First-principles data

Zr4PdAg in No. 123, neutral Pd_{Zr} (13-fold site), calculated in a cell of 24 atoms
functional: r2SCAN
N(E) within ~0.4 eV of E_F: 0.752 states/eV per atom

Ba2AuAg3Sn4 in No. 21, K_{Ba}, 1 in every 6 substituted
functional: rev-vdW-DF2
N(E) within ~0.4 eV of E_F: 0.466 states/eV per atom

Y5AgCu2 in No. 140, neutral Cu_{i}, calculated in a cell of 32 atoms
functional: r2SCAN+D3(BJ)
N(E) within ~0.4 eV of E_F: 1.019 states/eV per atom

ZrNi8Zn3 in No. 156
functional: HSE06
N(E) within ~0.4 eV of E_F: 0.552 states/eV per atom

NaAlSi in No. 129
functional: SCAN
N(E) within ~0.4 eV of E_F: 0.115 states/eV per atom

CuRhAl3 in No. 156
functional: HSE06
N(E) within ~0.4 eV of E_F: 0.196 states/eV per atom

HfTi4N4 in I4/m, neutral Ti-on-Hf antisite, 36-atom cell
functional: HISS
N(E) within ~0.4 eV of E_F: 0.359 states/eV per atom

β-NbPt3, Mn_{Pt} (site 1 of 4), 8.33% Mn substitution
functional: PBEsol
N(E) within ~0.4 eV of E_F: 0.561 states/eV per atom
spin polarization around the Fermi energy: -14.79 %
M_tot per cell: 3.098 μB
largest on-site spin moment: 3.209 μB